Calculated properties

An O atom (bonded to 3 In and 1 Ga; 3.59 Å from the defect) at interstitial H (charge +1; as a hydroxyl; nearest metals Zn at 2.4 Å, In at 2.7 Å, Zn at 2.9 Å, Ga at 3.0 Å and Zn at 3.0 Å) in InGaZnO₄ (amorphous, quench rate = 3 K/ps) was studied in HSE06 on r2SCAN geometries (remark: such values missed their lab check; a learned potential made the glass; includes a lasting rearrangement of the glass), where its ¹⁷O C_Q equals -2.07 MHz.